TaSn2SSe5 (space group P3m1, #156) / rev-vdW-DF2 / formation energy from the elements -0.48 eV per atom
IrPt (space group I4_1/amd, #141) / vdW-DF2 / formation energy from the elements 0.08 eV per atom